Simulation summary

Ir in Fm-3m, interstitial Ir at the 1/2⟨110⟩ 60° dislocation, Burgers vector 1/2⟨110⟩, line along ⟨110⟩, glide plane (111), one defect per 8.1 Å of line
functional: DFT-PBEsol
distance of the lowest-energy site from the dislocation core centre: 1.2 Å